First-principles data

amorphous Ga-Zn oxide (Ga:Zn = 1:1), O atom (bonded to 2 Ga and 2 Zn at 1.85 to 2.12 Å), defect-free, quenched sample 2; DFT-r2SCAN (remark: such values missed their lab check; a learned potential made the glass); quadrupole coupling C_Q of ¹⁷O: 2.25 MHz; field-gradient asymmetry η: 0.61
S at the coincidence interface of Mo(110) with TiN(001), one solute atom per 0.84 nm², matched at 12:10 surface cells, rotated by 26.2°, TiN strained by -1.9% and -4.1%; DFT-PBEsol (remark: the same calculation in r2SCAN missed its lab check; an idealized interface, with no sites tried inside the TiN; the fracture surfaces are metastable); Rice-Wang change in the work of separation per solute atom (negative if embrittling) (solute on the TiN fracture surface): 1.90 eV
O interstitial in amorphous In-Zn-O (In:Zn = 5:1), at a site where it rests at charge 0 as a peroxide ion, with O bonded to In at 2.31 Å, In at 2.36 Å, In at 2.42 Å, and O bonded to Zn at 2.06 Å, In at 2.20 Å, In at 2.39 Å, Fermi level at the conduction band minimum, against ½O2; DFT-r2SCAN (remark: a learned potential made the glass; not checked against measurements, and a related check on crystals missed; a single hole may be bound too weakly; one site in one model; a lower form of another sort isn't counted); formation energy (charge -1): 0.54 eV
amorphous Si3N4 film surface with NH2 and NH site densities of 4.3 and 4.3 nm⁻², respectively, reaction FC6H4NH2 → C6H5FN* + H* (by N-H scission, opening one of the surface's Si-N bonds), 1.16 nm² surface unit cell; r²SCAN+rVV10 (remark: not checked against measurements; its edge-sharing tetrahedra may be unusually reactive; one patch of a glass that a learned potential made; the slab has a lower form); reaction energy (from the separated reactants to the adsorbed products): -0.74 eV